Compound  Method  Remark  Result
Na(110) deposited on CuBSe2(101)  r2SCAN+rVV10  this method failed a lab check: work of separation  work of separation (WoS) 0.863 J m-2
Ca(110) deposited on Bi2TeO5(100), fit 2  r2SCAN+rVV10  this method failed a lab check: work of separation  work of separation (WoS) 4.92 J m-2
Al(110) deposited on Dy2O2Te(103)  r2SCAN+rVV10  this method failed a lab check: work of separation  work of separation (WoS) 1.04 J m-2
C2/m TaSb2(20-1) on Pm-3m Ti3InN(110), fit 4  r2SCAN+rVV10  -  work of separation (WoS) 2.86 J m-2; minimum atom–atom distance between film and substrate 2.63 Å; contact potential difference 1.43 eV
SiC(111)B [F-43m] deposited on KCuO2(110)  r2SCAN+rVV10  -  work of separation (WoS) 1.59 J m-2; minimum atom–atom distance between film and substrate 1.66 Å; potential step due to the interface dipole 2.33 eV
P4/mmm K2PdCl4(100) on C2/m As2Te3(001)  r2SCAN+rVV10  -  work of separation (WoS) 0.224 J m-2; minimum atom–atom distance between film and substrate 3.29 Å; potential step due to the interface dipole -0.889 eV
AgAlS2(101) deposited on CaNb2O4(100)  r2SCAN+rVV10  -  work of separation (WoS) 1.03 J m-2; minimum atom–atom distance between film and substrate 2.50 Å; potential step due to the interface dipole 0.895 eV
P-3m1 NiTe2(0001) on Cccm SrGa2Te4(010)  r2SCAN+rVV10  this method failed a lab check: work of separation  work of separation (WoS) 0.387 J m-2